Formula & Symmetry & System & Functional & Hole mass by G0W0, in the lightest direction [mₑ] & Hole mass by G0W0, in the heaviest direction [mₑ] & Assured density-of-states mass of the holes by G0W0 [mₑ] & Complexity factor of the holes by G0W0 & Assured complexity factor of the holes by G0W0 \\
\hline
hexagonal SiC & P6₃ & start: r²SCAN, carriers: holes & G0W0 from r2SCAN & 0.31 & 1.45 & 0.83 & 1.4 & 1.4 \\
orthorhombic Ga₂GeTe & Pmn2₁ & start: r²SCAN, carriers: holes & G0W0 from r2SCAN & 0.08 & 45.64 & 0.57 & 6.4 & 5.4 \\
Ba2In3GaP4 & P3m1 & start: r²SCAN, carriers: holes & G0W0 from r2SCAN & 0.08 & 0.45 & 0.24 & 1.6 & 1.6 \\
orthorhombic Ga₂SbAs & Pna2₁ & start: r²SCAN, carriers: holes & G0W0 from r2SCAN & 0.19 & 0.79 & 0.28 & 1.0 & 1.0 \\
orthorhombic Tl₂Ge₂O₅ & Pbcn & start: r²SCAN, carriers: holes & G0W0 from r2SCAN & 1.40 & 2.54 & 1.50 & 0.8 & 0.8 \\
orthorhombic Hf₂SnO₆ & Pbcn & start: r²SCAN, carriers: holes & G0W0 from r2SCAN & 1.10 & 7.10 & 3.45 & 3.1 & 2.5 \\